Simulation summary

DFT (r2SCAN) gives tetragonal Li10SiP2Se12 [P4_2mc, No. 105] a reciprocal of the direction-averaged inverse hole effective mass of 2.764 m0.
DFT (PBEsol) gives orthorhombic Cd3GeS3Te [Amm2, No. 38] (-4.5% equibiaxial strain in (001)) a reciprocal of the direction-averaged inverse hole effective mass of 0.479 m0, a total energy per atom referenced to zero strain of 17.37 meV/atom and a half-trace of the in-plane stress tensor (compression negative) of -2.444 GPa.
rVV10 gives monoclinic C4H9PO4Te [Pc, No. 7] a reciprocal of the direction-averaged inverse hole effective mass of 1.354 m0.
DFT (PBEsol) predicts that tetragonal SrCaSn2O6 [P4/mmm, No. 123] (remark: doubtful) has a reciprocal of the direction-averaged inverse hole effective mass of 0.987 m0.
rev-vdW-DF2 gives rhombohedral Ge6SnSe8 [R-3, No. 148] ([1-100]–[0001] shear strain: +1.2%) (remark: doubtful: the gap is so narrow that the bands may be inverted) a reciprocal of the direction-averaged inverse hole effective mass of 1.028 m0.
r²SCAN+D4 predicts that tetragonal Cu2Bi2O2SSe [P4mm, No. 99] has a reciprocal of the direction-averaged inverse hole effective mass of 0.650 m0.
rev-vdW-DF2 gives monoclinic C2I4O2Pt2 [C2/c, No. 15] (at 2 GPa) a reciprocal of the direction-averaged inverse hole effective mass of 1.577 m0.
DFT (PBEsol) gives monoclinic PbHfSiO5 [C2/c, No. 15] (+1.5% equibiaxial strain in (100)) a reciprocal of the direction-averaged inverse hole effective mass of 1.410 m0, a total energy per atom referenced to zero strain of 5.169 meV/atom and a half-trace of the in-plane stress tensor (compression negative) of 4.268 GPa.
DFT (LDA) gives orthorhombic Br [Cmce, No. 64] a reciprocal of the direction-averaged inverse hole effective mass of 1.524 m0.
DFT (PBEsol) gives hexagonal CO2 [P6_222, No. 180] (remark: doubtful) a reciprocal of the direction-averaged inverse hole effective mass of 1.743 m0.
DFT (r2SCAN) predicts that monoclinic MgBeCd4S6 [Cm, No. 8] has a reciprocal of the direction-averaged inverse hole effective mass of 0.549 m0.
DFT (LDA) gives monoclinic Mg2CdGeO4 [Cm, No. 8] (remark: doubtful: the gap is so narrow that the bands may be inverted) a reciprocal of the direction-averaged inverse hole effective mass of 1.795 m0.
rVV10 gives C8H10N2 [P21/c] (at 8 GPa) a reciprocal of the direction-averaged inverse hole effective mass of 1.268 m0.
DFT (LDA) predicts that orthorhombic BaPbHf2O6 [Pmm2, No. 25] (remark: doubtful) has a reciprocal of the direction-averaged inverse hole effective mass of 1.569 m0.
DFT (PBEsol) gives tetragonal KLaZrSnO6 [I-4, No. 82] (-1% equibiaxial strain in (110)) (remark: doubtful) a reciprocal of the direction-averaged inverse hole effective mass of 1.662 m0.
r²SCAN+rVV10 predicts that tetragonal PbZnSe2 [I-42d, No. 122] has a reciprocal of the direction-averaged inverse hole effective mass of 0.828 m0.
DFT (PBEsol) predicts that orthorhombic CdV2O6 [Amm2, No. 38] (remark: doubtful) has a reciprocal of the direction-averaged inverse hole effective mass of 1.925 m0.
DFT (LDA) gives orthorhombic Pb2HfS4 [Pbam, No. 55] a reciprocal of the direction-averaged inverse hole effective mass of 0.478 m0.
mBEEF gives monoclinic C6H3F3 [C2/c, No. 15] (at 6 GPa) (remark: doubtful) a reciprocal of the direction-averaged inverse hole effective mass of 3.503 m0.
DFT (LDA) predicts that Mo4SeTe7 [P3m1] (-1.2% biaxial strain in the (0001) plane) has a reciprocal of the direction-averaged inverse hole effective mass of 2.398 m0, a total energy per atom referenced to zero strain of 4.062 meV/atom and a half-trace of the in-plane stress tensor (compression negative) of -2.216 GPa.
DFT (PBEsol) gives orthorhombic ZrGeO4 [Cmmm, No. 65] a reciprocal of the direction-averaged inverse hole effective mass of 1.691 m0, a modulus of rigidity (Hill average) of 107.0 GPa, a Young's modulus E in the Hill approximation of 275.9 GPa, a Poisson's ratio (Voigt–Reuss–Hill average) of 0.289 and a v_L (polycrystal) of 7.978 km/s.
TASK gives rhombohedral CAtN [R3m, No. 160] a reciprocal of the direction-averaged inverse hole effective mass of 1.387 m0.
DFT (PBEsol) gives Mg2Al2O5 [P63/mmc] a reciprocal of the direction-averaged inverse hole effective mass of 2.412 m0, a modulus of rigidity (Hill average) of 54.95 GPa, a Young's modulus E in the Hill approximation of 149.0 GPa, an elastic constant C11 of 254.5 GPa and an elastic constant C12 of 168.0 GPa.
LAK gives alpha-AgGaO2 (+1.6% [0001] uniaxial strain, lateral dimensions fixed) a reciprocal of the direction-averaged inverse hole effective mass of 0.946 m0, a total energy per atom referenced to zero strain of 3.853 meV/atom and a uniaxial stress σ (positive in tension) of 6.441 GPa.
r²SCAN+D3(BJ) gives montroydite (HgO) [Pnma] (-2.4% biaxial strain in the (010) plane) (remark: doubtful) a reciprocal of the direction-averaged inverse hole effective mass of 1.138 m0.
HSE06+D3 gives C6H11NO2 [Pna21] (at 8 GPa) (remark: doubtful) a reciprocal of the direction-averaged inverse hole effective mass of 1.523 m0.
PBEsol+D3(BJ) predicts that monoclinic C4H10N12O8 [C2/c, No. 15] (remark: doubtful: the k-points may have missed a band edge, or a crossing of bands) has a reciprocal of the direction-averaged inverse hole effective mass of 2.518 m0.
rVV10 gives monoclinic C4H4Cl2HgN2O [P2_1/c, No. 14] (at 1.5 GPa) (remark: doubtful) a reciprocal of the direction-averaged inverse hole effective mass of 6.990 m0.
DFT (PBEsol) predicts that n-butane (C4H10) (at 1 GPa) has a reciprocal of the direction-averaged inverse hole effective mass of 3.491 m0.
DFT (PBEsol) gives trigonal CsGeBiI6 [P-31m, No. 162] a reciprocal of the direction-averaged inverse hole effective mass of 1.192 m0, a highest zone-center phonon frequency of the computed cell of 167.5 cm⁻¹ and a relative energy E_rel (reference: P312 ordering) of 44.92 meV/atom.
DFT (PBEsol) predicts that rhombohedral LaInS2 [R-3m, No. 166] (+3% (0001) biaxial strain, out-of-plane dimension fixed) has a reciprocal of the direction-averaged inverse hole effective mass of 0.372 m0, a total energy per atom referenced to zero strain of 13.95 meV/atom and a half-trace of the in-plane stress tensor (compression negative) of 2.774 GPa.
DFT (PBEsol) gives monoclinic Na2ScAsSe2S2 [P2/m, No. 10] (lattice fixed to that of Na2ScSbSe2S2) a reciprocal of the direction-averaged inverse hole effective mass of 0.365 m0.